crystal  space group  system  functional  remark  density of states within about 0.2 eV of the Fermi level [states/eV per atom]  spin polarisation near the Fermi level [%]  largest spin moment on one atom [μB]
LiFePb2O6  C2/c  (010) surface, 7.9 Å film  r²SCAN  not the ground state  0.101  -31.12  3.233